{"compound": "(010)-oriented orthorhombic MnCoSi surface", "system": "7.2 Å thick film", "method": "DFT-LDA", "remark": "doubtful: it includes the strain energy of another functional's geometry", "surface energy [J/m²]": 3.1}
{"compound": "(110)-oriented chalcopyrite silver gallium sulfide surface", "system": "6.1 Å thick film", "method": "PBE0@PBE", "ionization potential [eV]": 7.2}
{"compound": "K4PCl", "space_group": "R-3m", "system": "C-on-P substitution, site fraction 1/4", "method": "DFT (r2SCAN)", "substitution energy [eV]": 5.8}
{"compound": "SnSiS2Se2", "space_group": "C2", "system": "neutral S vacancy, 30-atom supercell at +3% (001) epitaxial strain ({110} in tetragonal indexing), pure-element chemical potentials", "method": "DFT (PBEsol)", "formation energy [eV]": 1.6}
{"compound": "CuAu-ordered AlGaAs2", "method": "DFT (r2SCAN)", "remark": "doubtful: it includes the strain energy of another functional's geometry", "energy of mixing from GaAs and AlAs in the F-43m structure [meV/atom]": 3.386}
{"compound": "TiWCN", "space_group": "P3m1", "method": "DFT-LDA", "lattice constant a [Å]": 2.869, "lattice constant c [Å]": 5.513, "density [g/cm³]": 10.89, "mean distance to the nearest neighbour [Å]": 2.144, "shortest distance between two atoms [Å]": 2.130}
{"compound": "ZrO2", "space_group": "P42/nmc", "system": "(100) surface, 7.2 Å film", "method": "vdW-DF-cx", "remark": "doubtful: it includes the strain energy of another functional's geometry", "surface energy [J/m²]": 1.3, "expt.": "ZrO2 (tetragonal, P42/nmc): mean surface energy = 0.9 J/m² (nanostructure, surface enthalpy, nanocrystalline samples, area from XRD crystallite size, oxide melt solution calorimetry)"}
{"compound": "Al8Te2Se3S3", "space_group": "Cm", "system": "sheet, 2 layers", "method": "r2SCAN+D3(BJ)", "mean distance to the nearest neighbour [Å]": 2.423, "height between the outermost atoms [Å]": 13.52, "mean spacing of the layers [Å]": 8.303}
{"compound": "(10-11)-oriented anti-CdI2-type dititanium oxide surface", "space_group": "P-3m1", "system": "11.4 Å thick film", "method": "DFT (PBE)", "density of states within about 0.2 eV of the Fermi level [states/eV per atom]": 0.589}
{"compound": "TiZrCN", "space_group": "R3m", "system": "P-on-C substitution, site fraction 1/7", "method": "PET-OMAD-S (machine-learned potential)", "substitution energy [eV]": 0.8}
{"compound": "(11-20)-oriented BiInAsSb surface", "space_group": "R3m", "system": "4.1 Å thick film", "method": "DFT (r2SCAN)", "surface energy [J/m²]": 0.2}
{"compound": "Li6MnCl8", "space_group": "Fm-3m", "method": "DFT-LDA", "largest spin moment on one atom [μB]": 4.503}
{"compound": "TiPt3SSe7", "space_group": "Pm", "system": "Cl substituting for Se (site 2 of 7), 1 in 14", "method": "DFT (PBE)", "remark": "doubtful: it includes the strain energy of another functional's geometry", "substitution energy [eV]": 0.6}
{"compound": "Nb2AsP", "space_group": "Imm2", "system": "Si-on-P substitution, with 20% silicon", "method": "rev-vdW-DF2", "remark": "doubtful", "density of states within about 0.4 eV of the Fermi level [states/eV per atom]": 0.379}
{"compound": "Pb3Zr2TiO9", "space_group": "P3m1", "method": "MACE-MPA-0+D3(BJ) (machine-learned potential)", "formation energy [eV per atom]": -2.6}
{"compound": "Zr3Sn", "space_group": "Fm-3m", "system": "neutral Zr-on-Sn antisite defect, 32-site supercell", "method": "DFT (PBEsol)", "mean outward shift of the defect site's first shell of neighbours [Å]": 0.022, "largest shift of a host atom [Å]": 0.034}